Simulation summary

tetragonal LaCu2P2(103) [I4/mmm, No. 139] by learned potential, on a structure that it relaxed and DFT didn't → hydrogen adsorption energy predicted by a machine-learning interatomic potential on a structure optimised by the potential rather than by DFT -0.30 eV, adsorption energy of CH3 predicted by a machine-learned interatomic potential on its own optimized structure, with no DFT optimization 0.34 eV, adsorption energy difference (H minus CH3) from a machine-learning interatomic potential at its own optimized geometry without DFT reoptimization -0.64 eV
trigonal NbCu2P2(01-11) [P-3m1, No. 164] by learned potential, on a structure that it relaxed and DFT didn't → hydrogen adsorption energy predicted by a machine-learning interatomic potential on a structure optimised by the potential rather than by DFT 0.28 eV, adsorption energy of CH3 predicted by a machine-learned interatomic potential on its own optimized structure, with no DFT optimization 0.78 eV, adsorption energy difference (H minus CH3) from a machine-learning interatomic potential at its own optimized geometry without DFT reoptimization -0.51 eV
Heusler ScCu2Ga(111) by learned potential, on a structure that it relaxed and DFT didn't → hydrogen adsorption energy predicted by a machine-learning interatomic potential on a structure optimised by the potential rather than by DFT -0.59 eV, adsorption energy of CH3 predicted by a machine-learned interatomic potential on its own optimized structure, with no DFT optimization 0.16 eV, adsorption energy difference (H minus CH3) from a machine-learning interatomic potential at its own optimized geometry without DFT reoptimization -0.75 eV
cubic PdInSn(111) [F-43m, No. 216] by learned potential, on a structure that it relaxed and DFT didn't → hydrogen adsorption energy predicted by a machine-learning interatomic potential on a structure optimised by the potential rather than by DFT 0.13 eV, chlorine adsorption energy predicted by a machine-learning interatomic potential on a structure optimised by the potential rather than by DFT -0.89 eV, adsorption energy of CH3 predicted by a machine-learned interatomic potential on its own optimized structure, with no DFT optimization 0.68 eV